Calculated properties

r²SCAN run on amorphous phase of InGaZnO4 (270 K/ps quench), Ga atom (neighbours O at 1.84, 1.85 and 1.87 Å; H at 1.65 Å; nearest metal Zn at 3.17 Å; 1.65 Å from the defect) at an O vacancy holding two H (charge +2; as one H on metal and a hydroxyl; the missing O was bonded to 1 In, 1 Ga and 2 Zn; nearest metals Ga at 1.8 Å, In at 2.1 Å, Zn at 2.4 Å, Zn at 2.5 Å and In at 3.5 Å) (remark: not checked against measurements; a learned potential made the glass; without the cell's charged background, about 0.2 eV higher per unit of positive charge; with the core hole its sign may differ) finished: initial-state Ga 1s core-level shift (CLS) from the mean Ga binding energy in the defect-free film = 0.77 eV, initial-state Ga 1s core-level binding energy shift relative to the same atom in the defect-free structure = 0.60 eV
RPBE on rescaled PBEsol geometries run on cobalt aluminide (CoAl) (Pm-3m, cubic), isolated 0.73 nm thick (111) slab, 9 atomic layers, both faces Al-terminated finished: N(EF) = 0.528 states/(eV atom)
r²SCAN-D4//ωB97X-D3(BJ) run on gas-phase DI channel e⁻ + CHClI2 → 2e⁻ + CClI2⁺ + H finished: thermodynamic energy threshold E_thr at 0 K = 11.23 eV
PBEsol run on Mo(110) with no preadsorbed species, band of the symmetric C-H stretch of CH2 bonded to C and S (one mode per cell) at the reacting site after the step EtSH → SEt* + H* (EtSH dissociates at a bond to H), 1.1 nm² cell (remark: the product may have lower forms) finished: ⟨d⟩ of the stretching bonds = 1.102 Å
transition-state theory on optB88-vdW//r²SCAN+rVV10 run on m-ZrO2(-111) hydroxylated with 4.5 bridging OH nm⁻², reaction O-H* + MoO2Cl2 → O-MoO2Cl* + HCl at a full inhibitor layer of ethanol (bound by EtOH + OH* → C2H5O* + H2O; 4.5 per nm²), less one molecule per cell,, 1.33 nm² cell, gas at 10 Pa (remark: not checked against measurements; a higher saddle may lie on the way; an unconfirmed saddle; the separated products may be too high; with estimated vibrations) finished: log10 of the net rate per site in s⁻¹ at 250 °C, ignoring competing reactions = 4.2, log10 of the net rate per site in s⁻¹ at 400 °C, ignoring competing reactions = 4.2, log10 of the net rate per site in s⁻¹ at 550 °C, ignoring competing reactions = 4.1
r²SCAN on HSE06 geometries run on bixbyite In2O3 (Ia-3), Ge on In's site next to N on O's site, charge +3, spin 1/2, on the In site with 6 O at a mean 2.19 Å, about C1 symmetry, nucleus: O with 1 N at 1.35 Å and 2 In at 2.30 to 2.33 Å, 1.35 Å from the atom with the most spin finished: nuclear quadrupole coupling constant of ¹⁷O = -11.4 MHz, net unpaired spin inside the atomic Voronoi polyhedron = 0.221 electrons
rev-vdW-DF2 run on Ir(111) with adsorbed CNC(CH3)NCO finished: shortest adsorbate-to-substrate C–Ir bond distance = 2.00 Å, shortest adsorbate-to-substrate N–Ir bond distance = 2.04 Å, longest intra-adsorbate C-N bond length = 1.41 Å, intramolecular C–C bond length of the adsorbed species = 1.49 Å, C–O bond length in the adsorbate = 1.21 Å
r²SCAN+rVV10 run on hybrid organosilica glass (SiCOH) with CH2 substituted for one in four bridging oxygens (simulation cell Si32C16O48H32), reaction Si-C + HF → Si-F + H-C of one molecule with one Si-C bond, at one 1.86 Å bond picked for a low transition state, with the attacked Si bonded to 2 O and 2 C, and the leaving C to 2 H and 2 Si at angles of 105°, 106° and 126° to the bond (remark: this method missed its lab check on reaction energies; the glass is a bond-switching model) finished: ΔGr (T = 25 °C, pi = 1 bar for every gas) = -0.92 eV, ΔGr (T = 400 °C, pi = 1 bar for every gas) = -0.37 eV, ΔGr (T = 900 °C, pi = 1 bar for every gas) = 0.35 eV
RPBE ΔSCF on r²SCAN+rVV10 geometries run on clean RuAl(110) slab, C atom (bonded to H, 2 C and Ni, and to Ru of the surface; one of 2 alike) of intact adsorbed NiCp2, coverage 1.00 per nm² (remark: its lab check passed, but had no case like this; partly dissociated, with a bond stretched by over 18%) finished: binding energy Eb of the carbon 1s level with respect to the Fermi energy after calibration to one experimental line = 284.27 eV
r²SCAN+rVV10 run on a single Ni adatom on bare θ-TaN(0001), ending in Ta (remark: this method missed its lab check on metal adatoms; the program warned about an electronic state; the slab's magnetism may be an artefact) finished: Ead, free-atom reference (negative for exothermic adsorption) = -4.964 eV
HSE06 on r²SCAN geometries run on a-InGaZnO (In:Ga:Zn = 2:1:1), O atom (bonded to 4 In; 2.70 Å from the defect) at an O vacancy holding one H (charge +1; as H on metal; the missing O was bonded to 3 In and 1 Zn; nearest metals In at 1.9 Å, In at 2.5 Å, Zn at 2.6 Å, In at 2.7 Å and In at 3.3 Å) (remark: such values missed their lab check; a learned potential made the glass; includes a lasting rearrangement of the glass) finished: ¹⁷O NMR quadrupolar coupling parameter C_Q = -1.98 MHz
harmonic transition-state theory on RPBE//rev-vdW-DF2 run on CH3CHCH* → CH2CHCH* + H* on the Si-terminated CoSi2(111) surface finished: log10 of the forward rate constant in s⁻¹ at 200 °C = 1.0, log10 of the forward rate constant in s⁻¹ at 300 °C = 3.1, log10 of the forward rate constant in s⁻¹ at 400 °C = 4.6, log10 of the reverse rate constant in s⁻¹ at 300 °C, per site at unit coverages = 5.6
RPBE//r²SCAN+rVV10 run on Si(110) surface with all other surface sites capped by H, reaction Si3H8(g) → SiH(SiH3)2* + H* (dissociative adsorption) at two top atoms that surface each other across a trough (bare Si and bare Si), 1.25 nm² cell (remark: r2SCAN+rVV10 missed its lab check on barriers; the saddle may be that of another motion) finished: Ea from the adsorbed state = 0.01 eV, energy of the transition state above the separated reactants = 0.40 eV, reverse barrier = 2.10 eV, energetic span of the reaction path (largest rise from any state to a later one) = 0.40 eV
transition-state theory on optB88-vdW//r²SCAN+rVV10 run on AlN(0001), with NH2 on three in four of the top Al atoms and NH3 on the rest, carrying the product of N-H* + Mo(NtBu)2(NMe2)2 → N-Mo(NtBu)2(NMe2)* + HNMe2, reaction Mo(NtBu)2(NMe2)* + H2 → MoH(NtBu)2* + HNMe2, 1.00 nm² cell, gas at 10 Pa (remark: not checked against measurements; the adsorbed and transition states count from slightly different forms of the surface; the polar slab has an unscreened field; the precursor's own reaction is doubtful; the reference surface relaxed to a lower form) finished: log10 of the net rate per site in s⁻¹ at 150 °C, ignoring competing reactions = -17.7, log10 of the net rate per site in s⁻¹ at 250 °C, ignoring competing reactions = -13.9, log10 of the net rate per site in s⁻¹ at 350 °C, ignoring competing reactions = -11.2, log10 of the net rate per site in s⁻¹ at 450 °C, ignoring competing reactions = -9.3
dielectric-dependent range-separated hybrid r²SCAN run on Cu on W's site in free-standing monolayer 2H-WSe2 (remark: such values missed their lab check) finished: charge-state transition level (-1/-2) referenced to the VBM = 2.47 eV, charge-state transition level (-1/-2) under the CBM = 0.11 eV, absolute (-1/-2) transition level (vacuum level = 0) = -3.30 eV
B2GP-PLYP-D3(BJ)//ωB97X-D3(BJ) run on gaseous TaO(NH2)3, name: triamidooxotantalum (remark: not checked against measurements; the ion is at best metastable) finished: vertical detachment energy (VDE) of the anion = 0.64 eV
B2GP-PLYP-D3(BJ)//ωB97X-D3(BJ) run on the gas-phase dissociative ionization e⁻ + SbHMe → SbH⁺ + CH3 + 2 e⁻ (remark: not checked against measurements) finished: thermodynamic energy threshold E_thr at 0 K = 10.73 eV
r²SCAN ΔSCF run on amorphous Ga2O3, O atom (neighbours Ga at 1.82 Å (which has 4 O), Ga at 1.83 Å (4 O), Ga at 1.85 Å (4 O)), defect-free, quenched sample 3 (remark: not checked against measurements; a learned potential made the glass) finished: O 1s core-level binding energy shift relative to the O average in the defect-free film = 0.46 eV
PBEsol on HSE06 geometries run on zinc blende SiGe, vacant Si site (Va(Si)), an ordered alloy, charge -3, spin 1/2, about C2v symmetry, nucleus: Si with 4 Ge at 2.40 to 2.43 Å, 2.43 Å from the atom with the most spin, mean of 4 alike finished: net unpaired spin inside the atomic Voronoi polyhedron = 0.022 electrons
PBEsol on rescaled r²SCAN geometries run on copper dialuminide (CuAl2) (I4/mcm, tetragonal), unsupported Ø 0.43 nm nanowire with [100] axial orientation, made, 6 atoms per repeat, as Al4Cu2, 300 K, current along the wire (remark: not checked against measurements; partly reconstructed from the ideal cut) finished: G_ball = 2.04 G₀, area-specific ballistic conductance G_bal/A = 1.10 ×10¹⁵ S/m², conductance per unit cross section relative to bulk in the ballistic limit = 1.15, conductivity ratio σ/σ_bulk assuming equal, constant relaxation times = 0.931
ωB97M-V//PBE0-D3(BJ) run on gas-phase reaction RhCp(CO)(PEt3) → RhCp(PEt3) + CO (remark: not checked against measurements; a ground state's spin is unsure) finished: BDE at 298 K = 227.7 kJ mol⁻¹, reaction free energy at 298 K and 1 bar = 182 kJ mol⁻¹, reaction free energy at 500 K and 1 bar = 150 kJ mol⁻¹, reaction free energy at 700 K and 1 bar = 117 kJ mol⁻¹
LAK ΔSCF on r²SCAN geometries run on sandwich of non-crystalline Ta2O5 between TiN(001) slabs (oxygen content raised by 5.2 atoms per nm²), Ti atom (bonded to 1 O at 1.80 Å and 5 N at 2.13 to 2.35 Å; in the electrode's outer plane) in a stack (remark: atoms' shifts narrowly missed their lab check; one small model of the interface) finished: binding energy of the titanium 2p3/2 core level from the Fermi energy, calibrated using one experimental line = 456.03 eV, Ti 2p core-level shift relative to the mean binding energy inside the electrode = 1.11 eV
ωB97M-V//ωB97X-D3(BJ) run on gas-phase dissociative electron attachment e⁻ + TiCl(NMe2) → Ti(NMe2)⁻ + Cl (remark: not checked against measurements) finished: thermodynamic energy threshold E_thr at 0 K = 4.37 eV
r²SCAN+rVV10 run on hydroxylated rutile SnO2(110), with 4.7 terminal OH and 4.7 bridging OH per nm², inhibitor layer of butanethiol (bound by BuSH + OH* → C4H9S* + H2O), 1.29 nm² cell, 0.8 molecules per nm² (remark: this layer may not form) finished: mean d(S-Sn) of the bonds to the surface = 2.48 Å, mean net Bader charge of the largest adsorbed fragment per molecule = -0.42 e, dipole moment change per cell with respect to the uninhibited surface (positive end outward = positive) = 0.12 e Å
PBEsol on r²SCAN+rVV10 geometries run on Ruddlesden-Popper Sr4Ti3O10 with 1 La for Sr and 1 Al for Ti in 2 formula units, lowest arrangement found, stress-free, space group C2, the ideal Ruddlesden-Popper cell's axes a ≤ b (remark: not checked against measurements) finished: a-axis Born effective charge averaged over the O atoms = -2.97 e, average Born effective charge of O along the b axis = -2.92 e, average Born effective charge of O along the c axis = -2.77 e
r²SCAN-D4//ωB97X-D3(BJ) run on gaseous RuF3(OH), name: trifluoro(hydroxo)ruthenium (remark: not checked against measurements; a ground state's spin is unsure) finished: vertical IE = 11.27 eV, adiabatic ionization energy (AIE) = 10.34 eV, E(neutral) − E(anion) with both at the neutral equilibrium geometry = 3.24 eV, EA_adiab = 3.61 eV
HSE06 on r²SCAN+rVV10 geometries run on Ca-substituted Pbca ZrO2 (antipolar orthorhombic), Ca/(all cations) = 3.12%, compensating O vacancy site fraction = 1.56%, stress-free, one quasi-random Zr31CaO63 cell (remark: not checked against measurements) finished: HOMO energy relative to the polar Pca2_1 phase, anion-aligned = -0.11 eV, CBM relative to the polar Pca21 phase's CBM, anion-aligned = 0.07 eV
optB88-vdW//rev-vdW-DF2 run on reaction Ru(C2H5)Cp(CO)* → RuCp(CO)* + C2H5* on Ru(10-11) (remark: this method puts whole depositions too far uphill; a bond is so stretched that an adsorbate may be little more than its pieces) finished: reaction energy with each species adsorbed separately = -0.41 eV
DD-PBE0 run on an O vacancy in amorphous In-Ga-Zn oxide (In:Ga:Zn = 1:3:6) (remark: a learned potential made the glass; not checked against measurements) finished: SD over samples of the (+2/0) charge-transition level between the most stable sites of each charge = 0.12 eV
HSE06 run on zinc blende gallium phosphide (F-43m, cubic), complex formed by a vacant P site and a H interstitial defect (Va(P)–H(i)), in its lowest form at each charge (remark: not checked against measurements) finished: minimum eigenvalue of the elastic dipole tensor P(q = -1), electron chemical potential at the VBM (positive for a defect that expands the host) = -16.1 eV, elastic dipole tensor, middle principal component, q = -1, EF at VBM, positive if the defect expands the lattice = -3.9 eV, largest principal value of the elastic dipole tensor in charge state -1 with the Fermi level at the VBM (positive for lattice expansion) = 2.3 eV
HSE06 run on near-interface oxygen vacancy in a-SiO2/a-InGaZnO4, structural model 2, 5.7 Å into the amorphous SiO2 from interface 1, at a site bonded to 2 Si (remark: one site in one model; a metastable level; this method missed its lab check) finished: (+1/0) charge transition level above the VBM of amorphous InGaZnO4 = 0.37 eV, conduction band minimum of amorphous InGaZnO4 minus the (+1/0) charge transition level = 2.26 eV, (+1/0) charge transition level above the VBM of amorphous SiO2 = 1.53 eV, conduction band minimum of amorphous SiO2 minus the (+1/0) charge transition level = 5.95 eV
r²SCAN+rVV10 on rescaled r²SCAN geometries run on IrAl (Pm-3m, cubic), V_Al–H complex, H next to 2 Ir, including the vacancy's formation, H taken from H2 gas, removed Al referred to the pure element (remark: not checked against measurements; the real crystal is probably full of vacancies, unlike this ideal one) finished: heat of solution without zero-point correction = 2.15 eV, ΔE_sol (with r2SCAN ZPE correction) = 2.19 eV